We ran r2SCAN on the GdRuSi(100) surface in P4/nmm, no. 129 (10.4 Å film) and found that its work function is 3.62 eV.
When the (010) face of WAs2 (tungsten diarsenide) in C2/m, no. 12 (4.9 Å film) is calculated with PBEsol, the work function is 4.81 eV.